Calculations on inward H transport at the C54-TiSi2(131) surface terminated by both Si and Ti (axes a < b < c, the most weakly bound atom of an adsorbed layer of 9.5 H atoms/nm² (7 per cell), with the others left on the surface, from its most stable site on the surface to that up to 2.15 Å deep, no tunneling) with BEEF-vdW + harmonic transition-state theory on rescaled rev-vdW-DF2 geometries and vibrations (remark: not checked against measurements) yield a decadic logarithm of the 200 °C rate coefficient in s⁻¹ of 2.4, a decadic logarithm of the 300 °C rate coefficient in s⁻¹ of 4.3 and a decadic logarithm of the 400 °C rate coefficient in s⁻¹ of 5.6.